* tetragonal Sm$_4$SbSe$_3$ [I4/mmm, tetragonal], (001) biaxial strain, ε$_∥$ = -3%, ε$_⊥$ = 0: PBEsol net magnetization 2.86 μB/atom
* Ru4Fe2NiAl7 [C2/m]: HISS net magnetization 0.29 μB/atom
* orthorhombic CsNpAgS$_3$ (cesium neptunium silver sulfide) [Cmcm, orthorhombic], (001) biaxial strain, ε$_∥$ = +3.6%, ε$_⊥$ = 0: PBEsol net magnetization 0.50 μB/atom
* trigonal MnBi$_2$O$_6$ (manganese bismuth oxide) [P-31m, trigonal]: HSE06 (remark: not the ground state) net magnetization 0.35 μB/atom